Within LDA, AlIn2GaTe4 in No. 23 is found to have an E_form of -0.1 eV atom⁻¹. Within MACE-MPA-0 (machine-learned potential), MgCuO2 in No. 38 is found to have an E_form of -1.7 eV atom⁻¹. W2Ta in No. 164 was studied in r2SCAN (remark: doubtful: it includes the strain energy of another functional's geometry), where its E_form equals -0.1 eV atom⁻¹. PdNiGe2 in No. 31 was studied in PBEsol (remark: doubtful: it includes the strain energy of another functional's geometry), where its E_form equals -0.4 eV atom⁻¹. Within PBEsol, ScGaGeSiO7 in No. 1 is found to have an E_form of -2.5 eV atom⁻¹. In3Al3SbP2As3 in No. 157 was studied in PBE (remark: doubtful: it includes the strain energy of another functional's geometry), where its E_form equals -0.3 eV atom⁻¹. Within PBE, Mg6SiGe2 in Immm is found to have an E_form of -0.2 eV atom⁻¹. SnSi4Ge11 in No. 6 was studied in r2SCAN, where its E_form equals 0.0 eV atom⁻¹.